compound, space group, functional, result
monoclinic Ag5GeTe6, "C2/m, No. 12", r2SCAN+rVV10, first-neighbor distance r(Ag–Te) 2.81 Å; first-neighbor distance r(Ge–Te) 2.87 Å
Tl2PaBr6, P21/c, r2SCAN+rVV10, first-neighbor distance r(Pa–Br) 2.79 Å; first-neighbor distance r(Tl–Br) 3.32 Å
orthorhombic Sn3NiCa, "Cmmm, No. 65", DFT-r2SCAN, first-neighbor distance r(Ni–Sn) 2.47 Å; first-neighbor distance r(Ca–Sn) 3.34 Å
YFeSn3, Cmmm, DFT-r2SCAN, first-neighbor distance r(Fe–Sn) 2.47 Å; first-neighbor distance r(Y–Sn) 3.35 Å
rhombohedral HfBa2P2N6, "R-3m, No. 166", DFT-r2SCAN, first-neighbor distance r(P–N) 1.57 Å; first-neighbor distance r(Hf–N) 2.18 Å; first-neighbor distance r(Ba–N) 2.94 Å
tetragonal RhRuCaC2, "I-4m2, No. 119", DFT-r2SCAN, first-neighbor distance r(Rh–C) 2.07 Å; first-neighbor distance r(Ru–C) 2.07 Å; first-neighbor distance r(Ca–C) 3.10 Å
orthorhombic Zn5Sc6, "Immm, No. 71", DFT-r2SCAN, first-neighbor distance r(Sc–Zn) 2.82 Å
monoclinic ZnAu2Cu2, "C2/m, No. 12", DFT-r2SCAN, first-neighbor distance r(Au–Zn) 2.64 Å; first-neighbor distance r(Cu–Au) 2.65 Å
tetragonal GaGeMoO6, "P4_2nm, No. 102", r2SCAN+U, first-neighbor distance r(Ge–O) 1.89 Å; first-neighbor distance r(Mo–O) 1.94 Å; first-neighbor distance r(Ga–O) 1.96 Å
tetragonal InCu2Yb2, "P4/mbm, No. 127", DFT-r2SCAN, dNN(Cu–Cu) 2.43 Å; first-neighbor distance r(Yb–Cu) 2.87 Å; first-neighbor distance r(Cu–In) 2.97 Å
tetragonal In3ZrLa12, "P4/mmm, No. 123", DFT-r2SCAN, first-neighbor distance r(La–In) 3.57 Å; dNN(La–La) 3.57 Å; first-neighbor distance r(La–Zr) 3.57 Å
tetragonal ZnCrV2, "P4/mmm, No. 123", DFT-r2SCAN, first-neighbor distance r(V–Cr) 2.49 Å; first-neighbor distance r(V–Zn) 2.64 Å
Ca4Mg3Al, P4/mmm, DFT-r2SCAN, first-neighbor distance r(Ca–Al) 3.26 Å; first-neighbor distance r(Ca–Mg) 3.42 Å
YHf2Co3, P4/mmm, DFT-r2SCAN, first-neighbor distance r(Hf–Co) 2.68 Å; first-neighbor distance r(Y–Co) 2.97 Å
Y3MgPd3, Cmcm, DFT-r2SCAN, first-neighbor distance r(Mg–Pd) 2.66 Å; dNN(Pd–Pd) 2.79 Å; first-neighbor distance r(Y–Pd) 2.89 Å
trigonal NpInBaBr6, "P-31c, No. 163", r2SCAN+U, first-neighbor distance r(Np–Br) 2.92 Å; first-neighbor distance r(Ba–Br) 3.23 Å; first-neighbor distance r(In–Br) 3.33 Å
rhombohedral Rh3La2As, "R-3m, No. 166", DFT-r2SCAN, first-neighbor distance r(Rh–As) 2.60 Å; first-neighbor distance r(La–Rh) 2.99 Å
cubic Cu7AgF12, "Im-3, No. 204", DFT-r2SCAN, first-neighbor distance r(Cu–F) 1.97 Å; first-neighbor distance r(Ag–F) 2.78 Å
AgMn(PO4)2, P-1, r2SCAN+U, first-neighbor distance r(P–O) 1.53 Å; first-neighbor distance r(Mn–O) 1.87 Å; first-neighbor distance r(Ag–O) 2.05 Å
SnTeSe3, P63mc, r2SCAN+rVV10, first-neighbor distance r(Sn–Se) 2.75 Å; first-neighbor distance r(Te–Se) 2.83 Å
Na4CoO3, Cc, r2SCAN+U, first-neighbor distance r(Co–O) 1.82 Å; first-neighbor distance r(Na–O) 2.21 Å
trigonal Zn4Au9Ag2, "P-3m1, No. 164", DFT-r2SCAN, first-neighbor distance r(Au–Zn) 2.57 Å; dNN(Au–Au) 2.80 Å; first-neighbor distance r(Ag–Au) 2.88 Å
tetragonal Sc2Ba3O5I2, "I4/mmm, No. 139", r2SCAN+rVV10, first-neighbor distance r(Sc–O) 1.96 Å; first-neighbor distance r(Ba–O) 2.70 Å; first-neighbor distance r(Ba–I) 3.45 Å
cubic dibarium silicide, "Fm-3m, No. 225", DFT-r2SCAN, first-neighbor distance r(Ba–Si) 3.46 Å